First-principles data

| Crystal | System | Theory | Remark | Result |
|---|---|---|---|---|
| the reaction SiH3Cl* → SiH3* + Cl* on Si-terminated NbSi2(10-12) precovered with 5.2 I per nm² | 1.53 nm² cell | r2SCAN+rVV10//rev-vdW-DF2 | the same calculation in rev-vdW-DF2 missed its lab check on clean surfaces' barriers; the layer rearranges into a higher form than its reference, and a lower one may exist; an adsorbed state may be short-lived; the saddle has no imaginary mode on a rigid slab; the surface itself rearranges | reverse activation barrier from the separately adsorbed products 1.06 eV |
| Si2H6* → 2 SiH3* on Si-terminated Mo3Si(110) with 3.7 N(CH3)2/nm² preadsorbed | 1.35 nm² surface supercell | r2SCAN+rVV10//rev-vdW-DF2 | the same calculation in rev-vdW-DF2 missed its lab check on clean surfaces' barriers; the layer rearranges into a higher form than its reference, and a lower one may exist; the search may have missed a lower arrangement of the layer | reverse activation barrier from the separately adsorbed products 0.14 eV; energy of the transition state relative to the gas-phase reactant -1.43 eV |
| the reaction Si3H8* → SiH3SiH2SiH2* + H* on Si-terminated MnP-type RhSi(011) (axes b < a < c) precovered with 4.4 PF3 per nm² | 1.58 nm² cell | optB88-vdW//rev-vdW-DF2 | the same calculation in rev-vdW-DF2 missed its lab check on clean surfaces' barriers; the saddle has no imaginary mode on a rigid slab | reverse activation barrier from the separately adsorbed products 0.45 eV |
| the reaction AlH(CH3)2* → AlH(CH3)* + CH3* on Al-terminated RuAl(100) precovered with 13.0 F per nm² | 1.07 nm² cell | optB88-vdW//rev-vdW-DF2 | the same calculation in rev-vdW-DF2 missed its lab check on clean surfaces' barriers; a bond is so stretched that an adsorbate may be little more than its pieces; the layer rearranges into a higher form than its reference, and a lower one may exist; the surface itself rearranges; the barrier may be too high, as the path starts above the reactants' lowest state; the saddle has no imaginary mode on a rigid slab; the saddle is mainly another motion than the bond's breaking | reverse activation barrier from the separately adsorbed products 2.92 eV |
| reaction SiH3Cl* → SiH3* + Cl* on Ru/Si-terminated CsCl-type RuSi(110) with 16.5 Ru per nm² preadsorbed | 0.97 nm² surface supercell | optB88-vdW//rev-vdW-DF2 | the same calculation in rev-vdW-DF2 missed its lab check on clean surfaces' barriers; the surface itself rearranges; the program warned about an electronic state; only an estimate, as no saddle converged; a reactant or product has no intact minimum | reverse activation barrier from the separately adsorbed products 2.94 eV; energy of the transition state relative to the gas-phase reactant -0.26 eV |
| NiCl2(ads) → NiCl(ads) + Cl(ads) over Cl-precovered (7.5 per nm²) Al/Ni-terminated NiAl(110) | 0.94 nm² surface supercell | optB88-vdW//rev-vdW-DF2 | the same calculation in rev-vdW-DF2 missed its lab check on clean surfaces' barriers; the saddle has no imaginary mode on a rigid slab; the layer rearranges into a higher form than its reference, and a lower one may exist | reverse activation barrier from the separately adsorbed products 0.99 eV; energy of the transition state relative to the gas-phase reactant -1.96 eV; energy of the transition state less that on the clean surface, both relative to the gas 0.90 eV |
| reaction HCOOH* → HCO* + OH* on Ru(10-15) precovered with 1.2 dmbd per nm² | 1.69 nm² cell, dmbd: 2,3-dimethylbutadiene | optB88-vdW//rev-vdW-DF2 | the same calculation in rev-vdW-DF2 missed its lab check on clean surfaces' barriers | reverse activation barrier from the separately adsorbed products 1.40 eV |
| step CH3CH2I* → CH3CHI* + H* on hfac-precovered Ir(111) (1.9 hfac/nm²) | 1.61 nm² cell, hfac: hexafluoroacetylacetonate | RPBE//rev-vdW-DF2 | - | reverse activation barrier from the separately adsorbed products 0.46 eV |
| bond-breaking step H2O* → OH* + H* on chlorine-precovered molybdenum (110), 8.9 Cl nm⁻² | 1.12 nm² surface supercell | rev-vdW-DF2 | this method missed its lab check on clean surfaces' barriers; the layer rearranges into a higher form than its reference, and a lower one may exist; the barrier may be too high, as the path starts above the reactants' lowest state | reverse activation barrier from the separately adsorbed products 1.74 eV |
| the reaction Al(CH3)3* → Al(CH3)2* + CH3* on Al/Rh-terminated RhAl(110) precovered with 5.9 Cl per nm² | 1.01 nm² cell | RPBE//rev-vdW-DF2 | the layer rearranges into a higher form than its reference, and a lower one may exist | reverse activation barrier from the separately adsorbed products 0.58 eV; energy of the transition state relative to the gas-phase reactant 0.91 eV |
| SiH3CH3* → CH3* + SiH3* on Cl-precovered, Si-terminated NiSi2(111) (9.5 Cl/nm²) | 1.15 nm² surface supercell | rev-vdW-DF2 | this method missed its lab check on clean surfaces' barriers; the surface itself rearranges; the layer rearranges into a higher form than its reference, and a lower one may exist; the barrier may be too high, as the path starts above the reactants' lowest state | reverse activation barrier from the separately adsorbed products 1.97 eV |
| Al(CH3)3* dissociation to Al(CH3)2* + CH3* on the Al termination of θ-CuAl2(001) at a precoverage of 6.8 I atoms nm⁻² | 1.46 nm² surface supercell | RPBE//rev-vdW-DF2 | the surface itself rearranges; the layer rearranges into a higher form than its reference, and a lower one may exist; only an estimate, as no saddle converged | reverse activation barrier from the separately adsorbed products 0.79 eV |